First-principles data

- TiNbCN [R3m, no. 160], neutral C-on-N antisite, 28-atom cell, from the pure elements: GGA-PBEsol (remark: doubtful: it includes the strain energy of another functional's geometry) formation energy 1.55 eV
- ordered CdS0.6Se0.4 [Cm, no. 8], neutral Cd-on-Se antisite (site 1 of 2), 30-atom cell, from the pure elements: GGA-PBE formation energy 3.35 eV
- InTe [I4/mcm, no. 140], neutral In-on-Te antisite, 32-atom cell, In-rich: PET-MAD-S 1.6 (machine-learned potential) formation energy 1.07 eV
- WMoCuAl5 [P4/mmm, no. 123], neutral Mo-on-Cu antisite, 32-atom cell, from the pure elements: SevenNet-l3i5 (machine-learned potential) formation energy 0.51 eV
- hexagonal CdTe, neutral Te interstitial, 36-atom cell, Cd-rich: GGA-PBEsol formation energy 2.36 eV
- ordered Cd0.5Zn0.5Te [P3m1, no. 156], neutral Cd-site vacancy, 36-atom cell, from the pure elements: GGA-PBEsol formation energy 2.06 eV
- beta-Sn3N4 [P6_3/m, no. 176], neutral N interstitial, 28-atom cell, Sn-rich: r²SCAN (remark: doubtful: it includes the strain energy of another functional's geometry) formation energy 1.28 eV
- TiTa3Nb2N6 [Pm, no. 6], neutral Nb-site vacancy (site 1 of 2), 24-atom cell, from the pure elements: GGA-PBEsol formation energy 2.80 eV
- CaF2-type NiSi2, neutral Ni-site vacancy, 24-atom cell, Ni-rich: GGA-PBEsol formation energy 2.43 eV
- ordered Sc0.6In0.4N [C2/m, no. 12], neutral N-site vacancy (next to 4 In and 2 Sc), 30-atom cell, from the pure elements: SevenNet-l3i5 (machine-learned potential) formation energy 1.45 eV
- Ga2AlBN4 [Pm], neutral Al-on-Ga antisite (site 2 of 2), 32-atom cell, from the pure elements: SevenNet-l3i5 (machine-learned potential) formation energy -1.90 eV
- Ag3As [P63/mmc], neutral As vacancy, 24-atom cell, Ag-rich: GGA-PBE formation energy 0.77 eV
- YbTlSSe [R3m, no. 160], neutral Tl-site vacancy, 28-atom cell, from the pure elements: MACE-MPA-0 (machine-learned potential) (remark: doubtful: it relaxed to a cell whose proportions differ from the given one's by over 8%) formation energy 1.26 eV
- TaWS4 [P-6m2], neutral W vacancy, 24-atom cell, from the pure elements: PBE+D3(BJ) formation energy 6.33 eV
- TiCuAl4 [Cmmm], neutral Al-on-Cu antisite, 24-atom cell, from the pure elements: GGA-PBEsol formation energy 0.83 eV
- ordered K0.8Na0.2Cl [C2/m, no. 12], neutral interstitial Li, 30-atom cell, from the pure elements: GGA-PBEsol formation energy 1.50 eV